Formula & System & Theory & Remark & Change in specific resistance relative to the clean grain boundary [fΩ m²] & Resistance-area product [fΩ m²] & Electron reflection coefficient R (mean) [%] & G/A (Landauer) [×10¹⁵ S/m²] \\
\hline
Ti at the Σ9 (114)[1-10] symmetric tilt boundary in body-centred cubic Mo & substitutional at Mo site, 2.37 solute atoms/nm² & LAK + Landauer transport & the same calculation in r2SCAN missed its lab check on pure metals' clean boundaries; may not be converged & -0.029 & 0.930 & 52.4 & 0.5636 \\
Co at the Σ7 (111) twist grain boundary in fcc Cu & substitutional at Cu site, 2.58 solute atoms/nm² & LDA + Landauer transport & the same calculation in r2SCAN missed its lab check on pure metals' clean boundaries; the solute hardly binds there; the solute's site lies off the boundary plane; the solute changed the boundary's structure; the functionals differ widely on the added resistance; what a magnetic solute adds depends strongly on the functional; may not be converged & 0.221 & 0.324 & 26.6 & 0.8195 \\